scandium hafnium antimonide (Sc3Hf2Sb3) (No. 62) was studied in r2SCAN+rVV10, where its bulk modulus equals 98 GPa. A (001)-oriented surface of lanthanum platinum germanide (LaPt5Ge2) (No. 139) was studied in DFT-r2SCAN, where its work function equals 4.97 eV. Te2O5 (ditellurium pentoxide) (No. 4) was studied in r2SCAN+rVV10, where its net moment equals 0.00 μB per atom. the Ba-Ir compound Ba5Ir2 (No. 15) was studied in DFT-r2SCAN (remark: with most of the surface rearranged), where its elongation of the equilibrium shape equals 1.14, its flatness of the equilibrium shape equals 1.347 and its formation energy of a 5 nm particle equals -0.061 eV per atom. Within DFT-r2SCAN, barium scandium oxide (Ba2Sc2O5) (No. 46) is found to have an electron self-trapping energy of 0.45 eV, a depth of the self-trapped electron's level of 1.45 eV and a depth of the level of an electron self-trapped on Ba of 0.00 eV. Within DFT-r2SCAN, fluorine at an interstitial site in Co-Pt compound Co13Pt3 (No. 187) is found to have a binding energy of one added F atom of 0.68 eV, a volume that one added F atom takes up of 15.1 Å³ and a change of the cell's net moment with one F atom added of 1.02 μB. ZrIrAs (Pnma) was studied in DFT-r2SCAN, where its density equals 11.93 g/cm³, its energy above competing phases equals 77 meV/atom, its cohesive energy equals 6.21 eV/atom and its states at Fermi level equals 0.13 per eV per atom. MgMoO4 (magnesium molybdate) (No. 2) was studied in DFT-HSE06, where its energy of formation equals -2.28 eV per atom. Experimentally, MgMoO4 (monoclinic, C2/m) has a formation enthalpy of -1400.4 kJ/mol (298 K). Within RPBE, a (110)-oriented surface of Ti-V-Co compound Ti5VCo4 (No. 123) is found to have an adsorption energy of O by RPBE of -2.73 eV, an adsorption energy of CO by RPBE of -2.81 eV and an adsorption energy of O less that of CO by RPBE of 0.09 eV. Within r2SCAN+rVV10, neodymium gold antimonide (NdAuSb2) (No. 129) (remark: 4f moments left out) is found to have a net moment of 0.00 μB per atom. Within DFT-r2SCAN, NiPt7 (Fm-3m) is found to have a volume of 14.8 Å³ per atom. Within DFT-r2SCAN, the (11-21) surface of HfPtAl (P-62m) (slab: large) is found to have an adsorption energy of CO by r2SCAN of -2.004 eV.